DFT results

| formula | symmetry | case | functional | remark | result |
|---|---|---|---|---|---|
| zinc-blende SiGe | F-43m | P on Ge's site, an ordered alloy, charge +1 | r2SCAN | such values missed their lab check; one k-point can split like atoms by about 0.3 eV | Ge 2p binding-energy shift from the defect-free crystal in the initial-state approximation (average of 11 atoms 3.9 Å from the defect center) 0.32 eV |
| monoclinic Hf0.5Zr0.5O2, space group P21/c, doped with gadolinium (18.8% of cation sites) and containing 4.69% compensating oxygen vacancies | - | σ = 0, single SQS configuration, Hf13Zr13Gd6O61 | HSE06 on r2SCAN+rVV10 geometries | not checked against measurements; 4f levels left out | calculated electronic band gap (counting any defect levels) 5.27 eV |
| 2H-aluminum nitride | - | vacant Al site next to an interstitial H atom, charge -1, spin 1/2, about Cs symmetry, nucleus: Al with 4 N at 1.87 to 1.93 Å, 1.87 Å from the atom with the most spin, mean of 2 alike | HSE06 | the isotropic part lacks core polarization | smallest-magnitude principal value of the ²⁷Al hyperfine tensor -25.7 MHz; intermediate-magnitude principal value of the ²⁷Al hyperfine tensor -28.1 MHz; largest-magnitude principal value of the ²⁷Al hyperfine tensor -28.8 MHz |
| hydroxylated monoclinic HfO2(-111), with 2.3 terminal OH and 2.3 bridging OH per nm² | - | reaction O-H* + MoF6 → O-MoF5* + HF (first ligand exchange), 1.31 nm² cell | r2SCAN+rVV10 | not checked against measurements; includes a rearrangement after desorption; other bonds change too | desorption energy E_des (gaseous product) -0.22 eV |
| (CH3)3CN(a) → CH3C(CH2)(CH3)N(a) + H(a) on the W(110) facet | - | - | harmonic transition-state theory on optB88-vdW//rev-vdW-DF2 | the same calculation in rev-vdW-DF2 missed its lab check on barriers | log10 of the forward rate coefficient in s⁻¹ at 200 °C 4.1; log10 of the forward rate coefficient in s⁻¹ at 300 °C 5.6; log10 of the forward rate coefficient in s⁻¹ at 400 °C 6.7; log10(k_rev/s⁻¹) at 300 °C, per site at unit coverages 3.6 |
| H-terminated Si(001)-(2×1) stepped surface whose SB step edges are rebonded | - | reaction Si2H6(g) + H* → Si2H5* + H2(g) (exchange with a surface group; the molecule's Si atom gives one of its own H atoms to the leaving group, and takes the surface's) at a surface Si atom that is rebonded to a step, surface cell area 4.73 nm² | transition-state theory on r2SCAN+rVV10 | not checked against measurements | log10(k/s⁻¹) from the adsorbed state at 800 °C 4.1; log10(k/s⁻¹) from the adsorbed state at 1000 °C 5.6 |
| Si2ON2 | Cmc21 | Cl on N's site | HSE06 | - | most positive stable charge state 2 e; lowest stable net charge -2 e |
| clean α-Al2O3(0001) surface | - | surface O atom (bonded to 3 Al, and to Al of the adsorbate; 0.1 Å below the adsorbate-free surface's top heavy atom; one of 3 alike) beside intact adsorbed AlCl3, surface coverage 0.73 nm⁻² | HSE06 ΔSCF on r2SCAN+rVV10 geometries | its lab check passed, but had no case like this | O 1s binding energy (referenced to the vacuum level of the adsorbate-free surface, calibrated to one measured line) 536.45 eV; ΔEB(O 1s) relative to the substrate line 1.21 eV |
| surface reaction CH2CH(C)O(ads) + O(ads) → CHCH(C)O(ads) + OH(ads) on Mo(111) | - | - | rev-vdW-DF2 | not checked against measurements | reaction energy at infinite separation of the adsorbed species 0.22 eV |
| aqueous cleavage of the Si-Si bond of Si(OSiH3)(SiH3)2-SiH3 (a cluster model of silicon under its native oxide) by F⁻ | - | explicit solvation by 3 further H2O, 1 mol dm⁻³ etchant, by an associative mechanism | r2SCAN-D4/SMD//B3LYP-D4 | this method missed its lab check; the change with temperature is unreliable | per-bond log10 TST rate (rate in s⁻¹) for 1 M etchant at T = 80 °C -1.3 |
| quartz (silica) | P3221, trigonal | B atom occupying a Si lattice site next to an interstitial F atom, charge -1, spin 1/2, about C1 symmetry, nucleus: Si with 1 F at 1.64 Å and 4 O at 1.64 to 1.85 Å, 1.66 Å from the atom with the most spin | PBEsol on HSE06 geometries | - | spin density integrated over the atom's Voronoi cell -0.006 electrons |
| gas-phase reaction Mg(OEt)2 → MgH(OEt) + MeCHO | - | - | ωB97M(2)//PBE0-D3(BJ) | not checked against measurements | ΔH_rxn at 298 K 162.7 kJ mol⁻¹ |
| CH3C(CH)CH adsorbate on an ε-TaN(10-11) slab with N termination | - | - | rev-vdW-DF2 | - | nearest-neighbour C_ads–Ta_surf distance 2.19 Å; length of the longest C-H bond within the adsorbed species 1.10 Å; longest C-C bond length in the adsorbate 1.51 Å |
| amorphous In-Ga-Zn oxide (In:Ga:Zn = 10:1:1) | - | O atom (bonded to 3 In at 2.04 to 2.09 Å), defect-free, quenched sample 4 | LAK on r2SCAN geometries | such values missed their lab check; a learned potential made the glass; the sign means little, as η is near 1 | ¹⁷O quadrupolar coupling constant C_Q -1.90 MHz |
| native copper oxide, modeled as Cu2O(100) with 5.6 bridging OH groups per nm², versus amorphous SiO2 with 4.1 OH groups per nm² | - | initial uptake of MoCl5 after the inhibitor butanethiol (100 Pa; a layer with a one-molecule gap in each cell wherever it stays), partial pressure of the precursor: 10 Pa | transition-state theory on HSE06-D3(BJ)//r2SCAN+rVV10 (no better than guessing on published processes) | r2SCAN+rVV10 missed its lab check on sticking probabilities; first steps on ideal surfaces, not a film's selectivity; one patch of a glass that a learned potential made; the limits are for a further step that takes 1 s or no time; the slab has a lower form; this approach missed its lab check on selectivity; uptake on SiO2 may be too low; uptake on oxidised Cu may be too low | lower limit of log10 of the uptake rate on oxidized Cu over that on SiO2 at 250 °C -1.3; upper limit of lg(R_Cu,ox/R_SiO2) at T = 250 °C 0.3 |
| 2-atom Ir cluster on TiN(111) terminated by a complete O layer at the positions of the next N layer | - | unreacted adsorbed state | r2SCAN+rVV10 | this method missed its lab check; rests on an intact structure that is metastable against reacting with the surface; an idealized termination | energy of the heaped or upright form less the flat-lying form 0.32 eV |
| gaseous GeHBr3⁻ | - | doublet, anion of: tribromogermane | ωB97X-D3(BJ) | - | charge on the Ge atom from Hirshfeld population analysis (HPA) 0.13 e; charge on the H atom from Hirshfeld population analysis (HPA) -0.09 e; least positive bromine partial atomic charge (Hirshfeld) -0.38 e; highest net charge on an individual bromine atom from Hirshfeld population analysis -0.28 e; net Hirshfeld spin population at the Ge site 0.41; net Hirshfeld spin population at the H site 0.04 |
| the gas-phase reaction Ge(C5Me5)2 → Ge(C5Me5) + C5Me5 | - | - | a collision-limit estimate on PBE0-D3(BJ) | not checked against measurements | log10(k∞,max/s⁻¹) at 200 °C -4.7; log10(k∞,max/s⁻¹) at 300 °C 0.0; log10(k∞,max/s⁻¹) at 400 °C 3.3 |
| amorphous Ru50Ta50 with one added Re atom | - | atom relaxed after insertion at the largest voids, unweighted mean over sites | r2SCAN | this method missed its lab check; a learned potential made the glass; single hops understate the barrier to diffusion | Em of the easiest single hop 1.49 eV |
| (100)-oriented nickel monosilicide surface | Pnma, orthorhombic | MnP-type structure, axes b < a < c, 15.3 Å slab, cut between atomic planes 0.87 Å apart, with Ni outermost on one side and Si on the other, reconstructed in a cell of 5.56 × 6.69 Å, on the side cut with Si outermost, for the Si atom 0.69 Å below the outermost atom | r2SCAN | r2SCAN probably overstates the clean faces' magnetism | net Bader charge 0.00 e; nearest Si–Ni separation 2.305 Å |
| free-standing Hf0.5Zr0.5O2 slab (parent phase: polar orthorhombic Pca21, orientation: (110), cation layers: 6) | - | polar c axis, layer-by-layer Hf/Zr ordering, no adsorbates | r2SCAN on r2SCAN+rVV10 geometries | not checked against measurements | surface energy γ (mean of both faces) 1.71 J/m2; relative energy ΔE referenced to monoclinic P21/c bulk 708.5 meV per cation; ΔE_bulk of the parent phase relative to the m-phase (P21/c) 55.3 meV per cation; magnitude of the vacuum potential step across the slab 0.00 eV |
| the reaction SiN* → N* + Si* on Rh(111) | - | - | RPBE//rev-vdW-DF2 | - | ETS − EIS, with the adsorbed reactant as initial state 0.29 eV |
| bare Ru(0001) | - | reaction [C2H5S]* + Hf(NMe2)4 → NMe2* + [C2H5S]Hf(NMe2)3 (Hf(NMe2)4 = tetrakis(dimethylamido)hafnium) at a full inhibitor layer of ethanethiol (bound by EtSH → C2H5S* + ½ H2; 6.3 per nm²), 1.57 nm² cell, gas at 10 Pa | transition-state theory on rev-vdW-DF2//r2SCAN+rVV10 | not checked against measurements; an inhibitor lifts off the surface, over an unknown barrier; from a constrained structure, not a true saddle; the final products' energy is unknown; with estimated vibrations | log10 of the net rate per site in s⁻¹ at 150 °C, for this reaction in the absence of competing ones -57.9; log10 of the net rate per site in s⁻¹ at 250 °C, for this reaction in the absence of competing ones -48.2; log10 of the net rate per site in s⁻¹ at 350 °C, for this reaction in the absence of competing ones -41.5 |
| dissociation of adsorbed IrO into adsorbed Ir and O on Ir(111) | - | - | rev-vdW-DF2 | a much lower path may exist | Ir-O separation at the saddle point for the dissociating bond 2.42 Å; rigid-slab imaginary frequency at the first-order saddle point, given as a positive number 174 cm^-1; Q_ads^TS (Bader, net) -0.67 e; zero-point energy contribution to the forward activation barrier -0.02 eV |